First-principles data

When O$_{2}$ adspecies on the Si-terminated (011) surface of IrSi (cell axes b < a < c) is calculated with optB88-vdW//rev-vdW-DF2 (remark: the same calculation in rev-vdW-DF2 missed its lab check; some starts fell apart, so it may be short-lived), the adsorption energy (negative if bound) is -2.35 eV and the formation energy (against H2O(g) and H2(g)) is 2.42 eV.